Calculated properties

Formula; Case; Theory; Remark; Result
α-Al2O3(0001) (hydroxylated, bridging OH: 15.3 nm⁻²); "band of the bend of OH bonded to two Al (the 3rd highest in wavenumber of 3 such; one mode per cell) at the reacting site after the step O-H* + O-Hf(OH)3* → (O)2Hf(OH)2* + H2O (earlier: HfCl4 binds at O-H and loses Cl as HCl, then H2O replaces the grafted group's Cl with OH, releasing HCl (three times)), lateral cell size 1.4 nm²"; DFT (PBEsol); "not checked against measurements; the product may have lower forms; less sure, as it couples to atoms that were held"; infrared intensity (per cell, field normal to the surface) 6.0 km/mol
Al diffusion along the coincidence interface of Ru(0001) with N-terminated TiN(111); matched at 16:13 surface cells, rotated by 13.9°, TiN strained by 0.3% and 0.3%; DFT (PBEsol); "the same calculation in r2SCAN missed its lab check; an idealized interface"; "energy of the substitutional Al above the most stable state of Al there 0.00 eV; energy of the pair of substitutional Al and a vacancy on Ru sites above the most stable state of Al there 1.07 eV"
third transition state in the aqueous cleavage of the Si-H bond of Si(SiH3)2F-H (a cluster model of silicon) by NH2O⁻; "3 further explicit waters, etchant at 1 mol/L, associative path; at this point: Si-H breaks and H transfer"; B3LYP-D4/C-PCM; -; "Si-H distance (bond to the leaving group) 1.878 Å; magnitude of the imaginary frequency 960 cm-1"
SiO2 (amorphous, OH surface density 4.1/nm²); "etch step (*O)SiF3 + HF(g) + iPrOH(g) → *OH + CH3(CH(CH3)(OH))(g) + SiF4(g) (HF breaking the last Si-O back bond, with iPrOH as the proton's relay; once the site has reacted with 2 HF), four-coordinate Si site, Si-F = 1.56/1.57/1.57 Å and Si-O = 1.60 Å in the initial state, 1.60 Å bond dissociates, 1.45 nm² periodic cell"; rev-vdW-DF2//r2SCAN+rVV10; "not checked against measurements; one patch of a glass that a learned potential made; one site of one small amorphous model; the surface is metastable, as it has a lower form"; "co-adsorption energy of both molecules before reaction (negative if bound) -1.31 eV; reaction energy (from the separated reactants to the separated products) -0.24 eV; reaction energy (from the separated reactants to the adsorbed products, before desorption) -0.74 eV; desorption energy of both gaseous products 0.50 eV"
substitutional Fe on the Te site in freestanding 2H-MoTe2 monolayer; -; HSE06 hybrid DFT; "may be a broken-symmetry spin state; such sites, shapes and spins missed their lab check"; net spin moment (charge 0) 4 μB
Si-H bond oxidation by H2O2 in aqueous solution (Si cluster model SiH(SiH3)2-H); 1 further explicit water, etchant at 1 mol/L, an alternative to the lowest path found, one-step oxidation; LC-ωPBE-D3(BJ)/SMD//B3LYP-D4; this method missed its lab check; Gibbs energy barrier at 25 °C (largest rise from the reactants or any minimum reached first) 176.7 kJ/mol
amorphous oxide of In and Zn in the atomic ratio 5:1; "O atom (bonded to 3 In and 1 Zn; 3.94 Å from the defect) at interstitial H (charge -1; as H on metal; nearest metals In at 1.9 Å, In at 1.9 Å, In at 3.1 Å, In at 3.3 Å and Zn at 3.4 Å)"; HSE06 on r2SCAN geometries; "such values missed their lab check; a learned potential made the glass; usually not the lowest form at this charge"; quadrupole coupling C_Q of ¹⁷O 2.09 MHz
one F atom on suspended graphene with a hexavacancy whose 6 rim carbons are each passivated by one H; -; RPBE-D3(0) on r2SCAN+rVV10 geometries; "r2SCAN+rVV10 missed the one such barrier measured; the top is no saddle, but the path's highest minimum; partly strain, at r2SCAN+rVV10's lattice constant"; energy relative to an adatom on the pristine sheet (at the transition state for passing through) -1.17 eV